Within DFT (r2SCAN), AuTbO₂ (space group R3̄m) is found to have a calculated density of 9.62 g/cc and a formation energy with respect to competing phases of 68 meV atom⁻¹.

NiNaO (space group I4/mmm) was studied in DFT (r2SCAN), where its calculated density equals 3.74 g/cc, its formation energy with respect to competing phases equals 153 meV atom⁻¹, its cohesive energy Ec equals 3.86 eV per atom and its electronic density of states at the Fermi level N(EF) equals 1.00 per eV per atom.

Within DFT (r2SCAN), U3Fe4Ge4 (space group Immm) is found to have a calculated density of 10.49 g/cc, a formation energy with respect to competing phases of 8 meV atom⁻¹, a cohesive energy Ec of 4.88 eV per atom and an electronic density of states at the Fermi level N(EF) of 0.88 per eV per atom.

Sr2SmAlO5 (space group Fmmm) was studied in hybrid DFT (HSE06), where its calculated density equals 5.82 g/cc and its formation energy with respect to competing phases equals 32 meV atom⁻¹.